copper(I) tetrathiophosphate in I4̄2m, tetragonal by DFT (r2SCAN) => highest phonon frequency 491 cm-1, highest longitudinal phonon frequency at gamma 489 cm-1, mean phonon frequency 228 cm-1, Debye temperature of the mean phonon frequency 438 K, widest phonon gap 86 cm-1, zero point energy 42.5 meV/atom
CrNb₃(PO₄)₆ in R3, rhombohedral by r2SCAN+U and HSE06 => highest polar longitudinal frequency 1298 cm-1
Ba₇Al(BO₃)₆ in R3̄, rhombohedral by DFT (r2SCAN) => vibrational free energy (50 K) 81 meV/atom, vibrational free energy (100 K) 78 meV/atom, vibrational free energy (200 K) 66 meV/atom, vibrational free energy (298 K) 47 meV/atom, vibrational free energy (600 K) -45 meV/atom, vibrational free energy (1000 K) -220 meV/atom
BaAs₂O₆ in P3̄1m, trigonal, holes by r2SCAN + SOC => Seebeck coefficient at 900 K (doping 1e+18 per cm³) 882 μV/K, Seebeck coefficient at 900 K (doping 1e+19 per cm³) 684 μV/K, Seebeck coefficient at 900 K (doping 1e+20 per cm³) 485 μV/K, Seebeck coefficient at 900 K (doping 1e+21 per cm³) 287 μV/K
Mn₃Ni in P6₃/mmc, hexagonal by DFT (r2SCAN) => mean on site force constant (Mn) 126 N/m, mean on site force constant (Ni) 113 N/m
PbZrO3 in Cm, holes by r2SCAN + SOC => highest power factor over relaxation time (300 K) 9.8 ×10¹⁰ W/(m K² s), highest power factor over relaxation time (600 K) 30 ×10¹⁰ W/(m K² s), highest power factor over relaxation time (900 K) 47 ×10¹⁰ W/(m K² s)
lanthanum orthoniobate in P2/c, monoclinic by DFT (r2SCAN) => energy above hull 7 meV/atom, cohesive energy 7.04 eV/atom, density 5.94 g/cm³ [measured: LaNbO4 (monoclinic, C2/c): density 5.906 g/cm³ (powder, X-ray density, XRD unit cell)]
NdTeF in P4/nmm, at 300 K by DFT (r2SCAN) => median free path (heat carriers) 9.8 nm, median speed (heat carriers) 2.1 km/s, median lifetime (heat carriers) 4.7 ps
CaCrO(PO₄) in C2/c, monoclinic by r2SCAN+U => rms displacement at 298 K (P, a) 0.058 Å, rms displacement at 298 K (P, b) 0.058 Å, rms displacement at 298 K (P, c) 0.064 Å, rms displacement at 298 K (O, a) 0.080 Å, rms displacement at 298 K (O, b) 0.077 Å, rms displacement at 298 K (O, c) 0.084 Å
K2LiInBi2 in Ibam by r2SCAN+rVV10 => vibrational free energy (50 K) 20 meV/atom, vibrational free energy (100 K) 12 meV/atom, vibrational free energy (200 K) -17 meV/atom, vibrational free energy (298 K) -58 meV/atom, vibrational free energy (600 K) -227 meV/atom, vibrational free energy (1000 K) -511 meV/atom
BaNiTeO₆ in P312, trigonal, at 300 K by r2SCAN+U => lattice thermal conductivity (a) 11 W/(m K), lattice thermal conductivity (b) 11 W/(m K), lattice thermal conductivity (c) 5.2 W/(m K)
InGaIrO₆ in P3̄1c, trigonal by DFT (r2SCAN) => rms displacement at 298 K (O, c) 0.079 Å, rms displacement at 298 K (O, perpendicular to c) 0.072 Å